DFT results

Formula  Space group  Case  Functional  Remark  Result
Ba₃ZrPb₂O₉  P3̄m1  same cell size and shape as Ba₃ZrSn₂O₉  PBEsol  doubtful  harmonic mean of the directional hole effective masses 0.733 m_e
Ga₅AlN₆  R3  uniaxial strain ε = +0.5% along [0001]  r2SCAN  -  harmonic mean of the directional hole effective masses 0.493 m_e; elastic strain energy 0.287 meV/atom; stress along the uniaxial loading direction (positive for tension) 1.806 GPa
AgTlTeO₃  Iba2  [100]–[010] shear strain: +1.12%  PBE  -  harmonic mean of the directional hole effective masses 3.582 m_e
LiAgCl₂  R3̄m  uniaxial strain ε = -2% along [0001]  PBEsol  -  harmonic mean of the directional hole effective masses 0.976 m_e; elastic strain energy 0.773 meV/atom; stress along the uniaxial loading direction (positive for tension) -0.640 GPa
RbNaH₂O₂  Pm  -  PBEsol  doubtful  harmonic mean of the directional hole effective masses 1.652 m_e
MgZnAl₄O₈  F4̄3m  (111) biaxial strain, ε = -0.75%  PBEsol  doubtful  harmonic mean of the directional hole effective masses 1.074 m_e
Hf₃Ge₃N₈  P6̄  -  r2SCAN+rVV10  -  harmonic mean of the directional hole effective masses 1.331 m_e
GeSi5  C2/m  -  LDA  doubtful: the gap is so narrow that the bands may be inverted  harmonic mean of the directional hole effective masses 0.225 m_e
CdZn₃S₄  P3m1  uniaxial ε_[11̄00] = +2.4%, ε_⊥ = 0  PBE  -  harmonic mean of the directional hole effective masses 0.477 m_e
Sc₂InN₃  P3̄m1  (101̄0) biaxial strain, ε = -2%  r2SCAN  -  harmonic mean of the directional hole effective masses 0.421 m_e; elastic strain energy 13.79 meV/atom; average of the two in-plane principal stresses (tension taken as positive) -9.721 GPa
InGa₃O₆  R3  uniaxial strain ε = -1.5% along [0001]  PBEsol  -  harmonic mean of the directional hole effective masses 1.579 m_e; elastic strain energy 1.859 meV/atom; stress along the uniaxial loading direction (positive for tension) -3.511 GPa
MoW₃S₈  Imm2  (001) biaxial strain, ε = +1.6%  PBE+D3(BJ)  -  harmonic mean of the directional hole effective masses 0.690 m_e; elastic strain energy 3.867 meV/atom; average of the two in-plane principal stresses (tension taken as positive) 2.293 GPa
Ba3AsPO8  R3m  +3% uniaxial strain along [0001]  PBE  -  harmonic mean of the directional hole effective masses 2.935 m_e; elastic strain energy 3.831 meV/atom; stress along the uniaxial loading direction (positive for tension) 2.667 GPa
tetragonal BaTiO₃  P4mm  (110) biaxial strain, ε = -2.4%  PBEsol  -  harmonic mean of the directional hole effective masses 1.159 m_e
InGa3Se3S  P3m1  -  PBE+D3(BJ)  -  harmonic mean of the directional hole effective masses 0.241 m_e; G_Hill 18.05 GPa; isotropic Young's modulus in the Voigt–Reuss–Hill (VRH) scheme 45.18 GPa; second-order elastic constant C11 86.03 GPa; second-order elastic constant C12 24.44 GPa
GaAl2Sb3  I-4m2  -0.5% uniaxial strain along [001]  r2SCAN  -  harmonic mean of the directional hole effective masses 0.155 m_e